DFT results

crystal & symmetry & system & functional & remark & principal ⁶⁷Zn hyperfine value (smallest in size) [MHz] & principal ⁶⁷Zn hyperfine value (middle in size) [MHz] & principal ⁶⁷Zn hyperfine value (largest in size) [MHz] \\
\hline
wurtzite zinc oxide & P63mc & silicon on the zinc site complexed with a vacancy on the zinc sublattice, charge +1, spin 1/2, about C1 symmetry, nucleus: Zn with 4 O at 1.93 to 2.01 Å, 2.01 Å from the atom with the most spin & HSE06 & the isotropic part lacks core polarization & -13.1 & -19.1 & -20.1 \\